Computed values

SevenNet-0 (machine-learned potential) run on RbTlSnF6 (P3m1) finished: bulk modulus B = 22 GPa
GFN1-xTB (tight binding) run on In2PAs (P-4m2, tetragonal) finished: bulk modulus B = 60 GPa